DFT results

r2SCAN+rVV10 run on ordered Hg₀.₄Cd₀.₆Se in No. 36 finished: net magnetization = 0.0 Bohr magnetons per atom
r2SCAN run on Ca₃Sb in No. 86 (remark: the magnetic order is undecided) finished: net magnetization = 0.0 Bohr magnetons per atom